DFT results

Compound & Space group & System & Theory & Remark & Result \\
\hline
NbN & #187 & vacancy-assisted Ti migration, on Nb's site, paired with a vacancy of Nb & r²SCAN & - & Q$_{Bader}$(Ti), lowest-energy state 1.67 e; magnetic moment of the titanium atom in the minimum-energy configuration 0 Bohr magnetons; defect-induced volume change upon relaxation, lowest-energy state -6.9 Å³; d$_{min}$(Ti-N) in the lowest-energy configuration 2.18 Å \\
bare anatase-phase TiO$_2$ (101) substrate & - & surface Ti atom (bonded to 5 O, and to Cl of the adsorbate; 0.8 Å below the adsorbate-free surface's top heavy atom) beside intact adsorbed Si2Cl6, coverage 0.86 per nm² & r2SCAN on r2SCAN+rVV10 geometries & at best metastable, as a reacted form is lower & atoms-in-molecules (AIM) charge on Ti in the ground state 2.27 e; Bader charge of Ti with the core hole (hole charge included) 2.06 e \\
titanium interstitial in hydrogenated SiCN glass, 21 at.% hydrogen & - & charge +4, mean over cells' lowest sites & r²SCAN & the glass is a bond-switching model; the guest binds to a flaw of the glass in some cells & net atomic charge of Ti from Bader analysis 1.92 e; total magnetization 0.0 Bohr magnetons \\
clean TiN(100) surface & - & surface Ti atom (bonded to 5 N, and to O of the adsorbate; level with the adsorbate-free surface's top heavy atom) beside intact adsorbed WOCl4, coverage 0.86 per nm² & r2SCAN on r2SCAN+rVV10 geometries & - & atoms-in-molecules (AIM) charge on Ti in the ground state 1.90 e; Bader charge of Ti with the core hole (hole charge included) 1.52 e \\
amorphous HfO2 with 6.7 F per nm² & - & Ti atom (bonded to 4 Cl, and to O and F of the surface) of intact adsorbed TiCl4, coverage 0.84 per nm² & r2SCAN on r2SCAN+rVV10 geometries & one small patch, and a learned potential made the glass; the surface is metastable, as it has a lower form; a bond of the surface opens & atoms-in-molecules (AIM) charge on Ti in the ground state 2.10 e \\
amorphous Al$_2$O$_3$ sandwiched between TiN(001) electrodes & - & Ti atom (bonded to 1 O at 1.97 Å and 5 N at 2.05 to 2.21 Å; bonded to the added O; in the electrode's outer plane) at interstitial O (1.9 Å into the amorphous Al2O3 from the electrode's outer plane) in a stack & r²SCAN & one small model of the interface; the stack has a lower, rebuilt form; includes a wider rearrangement of the stack & titanium net charge from Bader partitioning of the ground-state density 1.95 e \\
4H-SiC & #186 & Ga atom occupying a Si lattice site paired with a Ti atom occupying a Si lattice site, 4H polytype, charge -1, on the Si site with 4 C at 1.89 to 1.90 Å and the Si site with 4 C at 1.88 to 1.89 Å, atom: Ti with 4 C at 1.97 to 2.02 Å, part of the defect & r²SCAN & - & QTAIM atomic charge of Ti in the ground state 1.78 e \\
pristine (0001) facet of β-phase Si$_3$N$_4$ & - & Ti atom (in C6H18N3Ti; bonded to 3 N, and to 3 N of the surface) of reacted Ti(NMe2)4 (split into C6H18N3Ti (on N and Si) and C2H6N (on Si)), coverage 0.67 per nm² & r2SCAN on r2SCAN+rVV10 geometries & the surface is metastable, as it has a lower form; other products may be lower; less sure, as electrons probably drifted into a level that the hole pulls down & Bader charge of Ti with the core hole (hole charge included) 1.76 e; ΔN$_{Bader}$ of the adsorbate (core-hole state minus ground state, overestimates charge transfer) 0.68 \\
metal-insulator-metal stack (amorphous ZrO$_2$, TiN(001) electrodes, O excess of 5.2 atoms/nm²) & - & Ti atom (bonded to 6 N at 1.78 to 2.40 Å; bonded to the added N; in the electrode's outer plane) at N on O's site (2.0 Å into the amorphous ZrO2 from the electrode's outer plane) in a stack & r²SCAN & one small model of the interface & titanium net charge from Bader partitioning of the ground-state density 1.98 e \\
MoP & #187 & Ti atom occupying a Mo lattice site & r²SCAN & - & q$_{Bader}$(Ti) 1.42 e; atomic magnetic moment of titanium 0 Bohr magnetons; relaxation volume 1.3 Å³; d$_{min}$(Ti-P) 2.46 Å; d$_{min}$(Ti-Mo) 3.19 Å \\
Mo & #229 & cleavage along a (100) plane doped with Ti at Mo sites, 2.52 Ti per nm² or 1 per 4 primitive cells of the plane, neutral cell, cut between atomic planes 1.58 Å apart, with Ti in the crystal before cleaving & r²SCAN & r2SCAN probably overstates the clean faces' magnetism & q$_{Bader}$(Ti) 1.16 e; d$_{min}$(Ti-Mo) 2.739 Å; expansion perpendicular to the sheet 0.00 Å \\
bare Ti(0001) & - & surface Ti atom (bonded to H and 9 Ti, and to O of the adsorbate; 0.1 Å above the adsorbate-free surface's top heavy atom; one of 2 alike) beside reacted iPrOH (split into C3H7O (on Ti) and H (on Ti)), coverage 0.84 per nm² & r2SCAN on r2SCAN+rVV10 geometries & other products may be lower & atoms-in-molecules (AIM) charge on Ti in the ground state 0.52 e; Bader charge of Ti with the core hole (hole charge included) -0.18 e \\
NbC & #225 & Ti hopping between interstitial positions & r²SCAN & - & net Bader charge of the Ti atom in the transition state 1.18 e; transition-state titanium magnetic moment 0 Bohr magnetons; V$_{rel}$ (saddle point) 21.5 Å³; shortest Ti-C interatomic distance at the saddle point 1.93 Å; shortest Ti-Nb interatomic distance at the saddle point 2.12 Å \\
WC & #187 & interstitial Ti atom & r²SCAN & - & q$_{Bader}$(Ti) 0.86 e; atomic magnetic moment of titanium 0 Bohr magnetons; relaxation volume 15.9 Å³; d$_{min}$(Ti-C) 2.08 Å; d$_{min}$(Ti-W) 2.28 Å \\
TaN & #189 & vacancy-assisted Ti migration, on Ta's site, paired with a vacancy of Ta & r²SCAN & - & Q$_{Bader}$(Ti), lowest-energy state 1.73 e; magnetic moment of the titanium atom in the minimum-energy configuration 0 Bohr magnetons; defect-induced volume change upon relaxation, lowest-energy state -5.7 Å³; d$_{min}$(Ti-N) in the lowest-energy configuration 2.16 Å \\